DFT results

compound; symmetry; case; functional; ionization energy [eV]
MgCdSe₂(112̄0) surface; P3m1, #156; film 6.5 angstroms in thickness; DFT (LDA); 6.1